Calculated properties

- Nb2CuZn3 (P63/mmc), neutral Cu monovacancy, 36-atom supercell: r²SCAN+D3(BJ) density of states within about 0.4 eV of the Fermi level 0.810 states/eV per atom
- ZrIr2Pd (P4/mmm), neutral Pd monovacancy, 32-atom supercell: DFT (PBEsol) density of states within about 0.4 eV of the Fermi level 0.732 states/eV per atom